Simulation summary

When HfTe (P-6m2) is calculated with DFT-LDA, the enthalpy of formation is -0.8 eV atom⁻¹.

We ran HSE06 hybrid DFT on Ca4MgZn3Ge4 (Imm2) (remark: doubtful: it includes the strain energy of another functional's geometry) and found that its enthalpy of formation is -0.5 eV atom⁻¹.